Calculated properties

| compound | system | method | remark | solute segregation energy to the energetically preferred site from a substitutional site in bulk NiSi2 (negative if bound) [eV] |
|---|---|---|---|---|
| Mn substituting for Ni at the coincidence interface of Si-terminated NiSi2(111) with O-terminated α-quartz SiO2(0001) | one solute atom per 0.88 nm², matched at 7:4 surface cells, rotated by 19.1°, SiO2 strained by 2.4% and 2.4% | RPBE | not checked against measurements; an idealized interface, with no sites tried inside the SiO2; the partner has distorted | 0.34 |